{"formula": "monoclinic Ba₃Si₄P₆", "sg": "P2₁/m, monoclinic", "case": "free holes", "xc": "HSE06+SOC", "Seebeck coefficient (1e+18 cm⁻³ doping, 300 K) [uV/K]": 408, "Seebeck coefficient (1e+19 cm⁻³ doping, 300 K) [uV/K]": 219, "Seebeck coefficient (1e+20 cm⁻³ doping, 300 K) [uV/K]": 93, "Seebeck coefficient (1e+21 cm⁻³ doping, 300 K) [uV/K]": 39}
{"formula": "rhombohedral Ca₃Lu₄O₉", "sg": "R3, rhombohedral", "xc": "r2SCAN", "linear strain along a (%) per 1% increase in volume": 0.33, "percentage change in lattice constant c for a volume change of 1%": 0.33}
{"formula": "monoclinic Ba₂SrY₂Cu₂PtO₁₀", "sg": "C2/m, monoclinic", "case": "temperature: 600 K", "xc": "r2SCAN", "median phonon mean free path for heat conduction [nm]": 8.8, "median speed of heat-carrying phonons [km/s]": 2.4, "median heat-carrier lifetime [ps]": 3.8}
{"formula": "rhombohedral Ba₃LaBiS₆", "sg": "R-3c, rhombohedral", "xc": "r2SCAN+rVV10", "minimum Bi–S interatomic distance [angstrom]": 2.78, "minimum La–S interatomic distance [angstrom]": 2.92, "minimum Ba–S interatomic distance [angstrom]": 3.16}